DFT results

r2SCAN gives ordered Sr0.75Ca0.25Al2 in R3m, rhombohedral a shortest Al–Al distance of 2.87 Å, a shortest Sr–Al bond length of 3.36 Å and a shortest Ca–Al bond length of 3.37 Å.